DFT results

When a free-standing 2D crystal of ordered SnS1.5Se0.5 in Cm, #8 (2-layer) is calculated with PBEsol+D3(BJ) (remark: doubtful), the m_e* is 0.37 m_0. We ran DFT-PBEsol on ZrLa2BaO6 in P21/c, #14 and found that its m_e* is 0.65 m_0. When MgCd2ZnS4 in P3m1 is calculated with DFT-PBEsol, the m_e* is 0.16 m_0. When SnGe2Te2Se in P1, #1 is calculated with DFT-PBEsol (remark: doubtful: the gap is so narrow that the bands may be inverted), the m_e* is 0.20 m_0. When ordered W0.5Mo0.5Se2 in Pmma, #51 is calculated with DFT (LDA), the m_e* is 0.59 m_0. We ran DFT (LDA) on Hf2AlRbO6 in P4/mmm, #123 and found that its m_e* is 0.48 m_0. We ran DFT-PBE on Cd3Mg3SeS5 in P31m, #157 and found that its m_e* is 0.18 m_0. We ran DFT-PBE on HgZnCd4Be2Se8 in Cm, #8 and found that its m_e* is 0.09 m_0.